Computed values

Experimentally, CaSiN2 (orthorhombic, Pbca) has an optical gap of 4.16 eV (powder, diffuse reflection spectrum). HSE gives CaSiN₂ in Pna2₁ a theoretical direct gap Eg^dir of 4.83 eV and a ρ_calc of 3.22 g/cm³.
r2SCAN+rVV10 predicts that LaThAsN₄ in P2₁ has a theoretical direct gap Eg^dir of 2.41 eV.
HSE gives Li₂SnTe₂ in P-3m1 a theoretical direct gap Eg^dir of 1.63 eV.
HSE gives Hg₃Re₂O₈ in P-1 a theoretical direct gap Eg^dir of 2.88 eV.